PBEsol ΔSCF on r²SCAN+rVV10 geometries gives a Hf atom (in C7H11HfN; bonded to N and 5 C, and to 2 O of the surface) of the adsorbed product of the step O-H* + O-Hf(C5H5)(NMe2)2* → (O)2Hf(C5H5)(NMe2)* + HNMe2 (earlier: HfCp(NMe2)3 binds at O-H and loses NMe2 as HNMe2) on hydroxyl-covered monoclinic ZrO2(-111) with a bridging OH density of 4.5 × 10¹⁴ cm⁻² (coverage 0.75 per nm²) (remark: its lab check passed, but had no case like this; its calibration, in a metal, may not carry over; the product may have lower forms; less sure for a transition metal in a compound) a core-level Hf 4f7/2 binding energy (from the vacuum level of the adsorbate-free surface, calibrated to one measured line) of 20.24 eV.
r²SCAN gives a Zn atom (bonded to 5 O; 3.81 Å from the defect) at an O vacancy holding one H (charge +1; as H on metal; the missing O was bonded to 2 Ga and 1 Zn; nearest metals Ga at 1.7 Å, Zn at 1.8 Å, Ga at 2.1 Å, Zn at 3.6 Å and In at 3.6 Å) in a-InGaZnO4 cooled at a rate of 3 × 10¹² K/s (remark: not checked against measurements; a learned potential made the glass; includes a lasting rearrangement of the glass; without the cell's charged background, about 0.2 eV higher per unit of positive charge; with the core hole its sign may differ) an initial-state Zn 1s binding-energy shift (relative to its element's mean in the defect-free film) of 0.12 eV and an initial-state Zn 1s binding-energy shift (relative to the same atom without the defect) of 0.08 eV.
PBEsol gives the band of the Hf-O stretch of OH bonded to Hf (the 3rd highest in wavenumber of 3 such; 2 modes per cell) at the reacting site before the step Hf-O-H* + HfCl4 → Hf-O-HfCl3* + HCl (earlier: HfCl4 binds at O-H and loses Cl as HCl, then H2O replaces the grafted group's Cl with OH, releasing HCl (three times)) on α-cristobalite SiO2(101) with a single-silanol density of 4.9 nm⁻² (1.6 nm² cell) (remark: such values missed their lab check in r2SCAN+rVV10) a harmonic wavenumber (intensity-weighted mean) of 532 cm-1.
LDA predicts that wurtzite Al0.75Sc0.25N alloyed with Gd at 8.33% of the cation sites (stress-free, one quasi-random Al32Sc12Gd4N48 cell) has a static permittivity perpendicular to c (at fixed strain) of 10.21 and a static permittivity along c (at fixed strain) of 14.03.
ωB97M-V//ωB97X-D3(BJ) gives gaseous SeI2 (name: selenium diiodide) a change in the cation's energy on relaxing from the neutral's geometry of -0.04 eV and a change in the anion's energy on relaxing from the neutral's geometry of -0.98 eV.
r²SCAN gives an In atom (bonded to 6 O at 2.08 to 2.31 Å) in In2O3 (amorphous) (defect-free, quenched sample 1) (remark: such values missed their lab check, which had only other elements; a learned potential made the glass) a quadrupole coupling C_Q of ¹¹⁵In of 237 MHz and a field-gradient asymmetry η of 0.38.
PBEsol on r²SCAN geometries gives interstitial helium atom at an I₂-type stacking fault on (0001) in Re (space group P63/mmc) (remark: not checked against measurements) a segregation energy (on the lowest site in the fault, negative if bound) of 0.281 eV and a segregation energy (on the lowest site near the fault, negative if bound) of 0.002 eV.
RPBE//rev-vdW-DF2 gives the NbF5 + SiCl3 → NbF4 + SiCl3F reaction with all species adsorbed on Si-terminated NbSi2(10-12) (remark: further bonds break past the saddle) an activation barrier from the separately adsorbed reactants of 0.23 eV.
r²SCAN+rVV10 gives a surface O atom (bonded to H and 2 Al; donating an H bond to I; 2.4 Å below the adsorbate-free surface's top heavy atom) beside reacted HI (split into I (with no bond to the surface) and H (on O)) on amorphous Al2O3 surface with OH at an areal density of 7.2 nm⁻² (coverage 0.90 per nm²) (remark: one small patch, and a learned potential made the glass; the surface is metastable, as it has a lower form; other products may be lower) a bond length O-H of 1.00 Å, a shortest bond length O-Al of 1.78 Å, a longest bond length O-Al of 1.80 Å and a hydrogen-bond length from H to its acceptor (donated to I) of 2.38 Å.
PBEsol on r²SCAN geometries predicts that 1/2[110](001) slip in GaN (space group F-43m) (between atomic planes 1.12 Å apart) (remark: not checked against measurements) has a unstable stacking fault energy (relaxed only along the normal) of 4657 mJ/m².
B2GP-PLYP-D3(BJ)//ωB97X-D3(BJ) gives ion-pair production in the gas phase (e + Fe(CO)3(N2) → CO⁺ + Fe(CO)2(N2)⁻ + e) (remark: not checked against measurements; the double hybrid and the other functionals disagree; spin-contaminated; an electronic state is unsure) a thermochemical threshold energy at 0 K of 15.20 eV.
rev-vdW-DF2 gives the reaction Ta(N(CH3)2)3(NH2)* → Ta(N(CH3)2)3(NH)* + H* on N-terminated ε-TaN(10-11) a N-H distance in the transition state (breaking bond) of 1.34 Å, a magnitude of the transition state's imaginary frequency (rigid slab) of 1483 cm-1, a net Bader charge on the adsorbate in the transition state of -0.30 e and a zero-point correction to the forward barrier of -0.18 eV.
r²SCAN gives Ga on In's site in zinc-blende InP (space group F-43m) (neutral) a displacement of Ga from the lattice site of 0.00 Å.
RPBE on r²SCAN+rVV10 geometries predicts that one Pd atom on a free-standing trigonal-prismatic (1H) MoTe2 monolayer lacking one Te atom in the upper face and the Te atom directly beneath it (remark: not checked against measurements; leaving the opening costs more) has a barrier to pass through the sheet from where it lands of 1.31 eV.
rev-vdW-DF2//r²SCAN+rVV10 gives the etch step (*Si)3Si(CH3) + HCl(g) → (*Si)2SiCl(CH3) + *SiH (HCl breaking the Si-Si back bond) on CH3-Si(111) (every atop Si site bearing one CH3) (1.15 nm² cell) (remark: r2SCAN+rVV10 missed its lab check on barriers) an activation barrier (from the adsorbed state) of 2.04 eV, a transition-state energy (relative to the separated reactants) of 1.90 eV and a reverse barrier of 0.96 eV.
PBEsol gives polar orthorhombic HfO2 (space group Pca2₁) ((011) film at -1% biaxial strain, single domain, axis 1 the long one and 3 along the polarization as counted from fluorite) (remark: not checked against measurements) a piezoelectric constant e33 of -1.32 C/m², a piezoelectric constant e31 of -1.20 C/m², a piezoelectric constant e32 of -1.30 C/m², a piezoelectric constant e15 of -0.12 C/m² and a piezoelectric constant e24 of 0.75 C/m².
harmonic transition-state theory on optB88-vdW//rev-vdW-DF2 gives *Al(CH2CHCH2) → *Al + *CH2CHCH2 on IrAl(110), Al/Ir-terminated (remark: the same calculation in rev-vdW-DF2 missed its lab check on barriers) a log10 of the forward rate constant in s⁻¹ (200 °C) of 5.5, a log10 of the forward rate constant in s⁻¹ (300 °C) of 6.7, a log10 of the forward rate constant in s⁻¹ (400 °C) of 7.7 and a log10 of the backward rate constant in s⁻¹ (300 °C, per site at unit coverages) of 5.5.
ωB97X-D3(BJ) gives gaseous Si(NH2)(OMe)2⁻ (singlet, anion of: amidodimethoxosilicon) a Hirshfeld charge on the Si atom of -0.04 e, a Hirshfeld charge on the amido ligand of -0.26 e and a Hirshfeld charge on each methoxo ligand of -0.35 e.
PBE0-D3(BJ)/SMD//B3LYP-D4 gives the aqueous hydrolysis of the Si-N bond of Si(OSiH3)3-NHSiH3 (SiON cluster model) assisted by H3PO4 (3 further explicit waters, etchant at 1 mol/L, associative path) (remark: this method missed its lab check; the change with temperature is unreliable; ωB97M-V's Si-N barriers are far below those from measured etch rates) a log10 of the Eyring rate per bond in s⁻¹ (80 °C, 1 mol/L of etchant) of 1.1 and a log10 of the Eyring rate per bond in s⁻¹ (160 °C, 1 mol/L of etchant) of 1.3.
r²SCAN-D4//ωB97X-D3(BJ) gives the gas-phase dissociative electron attachment e⁻ + MeNH2 → CH2NH2⁻ + H (parent molecule: methylamine) (remark: not checked against measurements) a thermochemical threshold energy at 0 K of 4.44 eV.
r²SCAN-D4//ωB97X-D3(BJ) predicts that the gas-phase dissociative ionization e⁻ + TaEtCl → TaCl⁺ + C2H5 + 2 e⁻ (remark: not checked against measurements; a ground state's spin is unsure) has a thermochemical threshold energy at 0 K of 10.50 eV.
ωB97X-D3(BJ) gives the gas-phase oxidative addition Rh(C2H4)Cp + CH3OH → RhH(C2H4)(CH3O)Cp a O-H distance (broken bond, in the product) of 2.37 Å, a O-H Mayer bond order (broken bond, in the product) of 0.02, a Rh-O distance (new bond in the product) of 1.99 Å, a Rh-O Mayer bond order (new bond in the product) of 0.68, a Rh-H distance (new bond in the product) of 1.53 Å and a Rh-H Mayer bond order (new bond in the product) of 0.82.
HSE06 gives an interstitial Ta atom (Ta_i) in alpha-SnO (remark: an unsure finite-size correction; a lower state may be missing; a charge may not be stable; this method missed its lab check on levels) a zero phonon line (hole capture at charge +1) of 0.19 eV.
HSE06 ΔSCF gives an O atom (bonded to 2 Si at 1.70 to 1.74 Å and 1 Hf at 2.27 Å; 3.7 Å from the defect's centre; 0.1 Å into the amorphous HfO2 from the interface) at an O vacancy (charge +2; 3.1 Å into the amorphous SiO2 from the interface) in a stack of amorphous HfO2/amorphous SiO2 heterostructure (remark: atoms' shifts narrowly missed their lab check; one small model of the interface; includes a wider rearrangement of the stack) a core-level O 1s binding-energy shift (relative to the mean line inside the amorphous HfO2 without the defect) of 2.66 eV.